Q: What does EDIP (force field) give for open-framework Si (Si24) (-1% biaxial strain in the (010) plane)?
A: The lowest optical phonon at the zone centre (negative if imaginary) is 11.35 cm⁻¹.

Task: estimate the PBEsol result for MgHgS2 (R-3m).
Answer: lowest optical phonon at the zone centre (negative if imaginary) 82.87 cm⁻¹, mean electronic relative permittivity 6.034, long-wavelength refractive index (mean over directions) 2.457 and birefringence (extraordinary less ordinary index) 0.908

Q: What does PBEsol give for As3CdO6Tl (R3)?
A: The lowest optical phonon at the zone centre (negative if imaginary) is 41.29 cm⁻¹, the mean electronic relative permittivity is 4.070, the long-wavelength refractive index (mean over directions) is 2.018 and the birefringence (extraordinary less ordinary index) is 0.018.

Q: What does PBEsol give for the lithium mercury selenide Li2HgSe (Fm-3m)?
A: The lowest optical phonon at the zone centre (negative if imaginary) is 52.29 cm⁻¹.

Q: What does MACE-MPA-0 (machine-learned potential) give for intermetallic Co2PdSn4 (R-3m)?
A: The lowest optical phonon at the zone centre (negative if imaginary) is 80.34 cm⁻¹.

Task: estimate the PBEsol result for intermetallic W2Al (P-3m1).
Answer: lowest optical phonon at the zone centre (negative if imaginary) 151.9 cm⁻¹, resistivity from phonons at 300 K (in the basal plane) 14.29 μΩ cm, resistivity from phonons at 300 K (along c) 20.41 μΩ cm, electron-phonon coupling constant λ 0.549 and electrons' mean free path at 300 K 6.486 nm

Q: What does PET-OMat-S (machine-learned potential) give for In2N (I41/amd)?
A: The lowest optical phonon at the zone centre (negative if imaginary) is -169.6 cm⁻¹.

Task: estimate the PET-MAD-S 1.6 (machine-learned potential) result for B3N2P (C222).
Answer: lowest optical phonon at the zone centre (negative if imaginary) 357.0 cm⁻¹, mean lattice thermal conductivity at 300 K 58.01 W/(m K) and mean lattice thermal conductivity at 300 K with a single isotope of each element 60.28 W/(m K)